{"formula": "SiO₂", "sg": "C222₁", "case": "+2% (001) biaxial strain", "xc": "BKS (force field)", "energy relative to the unstrained structure [meV per atom]": 2.760, "half-trace of the in-plane stress tensor (compression negative) [GPa]": 1.774}